DFT results

formula	case	theory	mean outward displacement of first-shell atoms from the defect site [Å]	largest displacement magnitude among host-lattice atoms [Å]
mullite-type Al4Bi2O9	neutral Al vacancy (V_{Al}) (4-fold site), calculated in a cell of 30 atoms	DFT-PBEsol	0.196	1.008